Computed values

Formula & System & Method & Remark & Dissociation energy at 0 K [eV] \\
\hline
gas-phase dissociation RuH(hfac)(CO)2⁻ → RuH(CO)2⁻ + hfac & hfac: hexafluoroacetylacetonato & ωB97M-V//ωB97X-D3(BJ) & not checked against measurements & 4.98 \\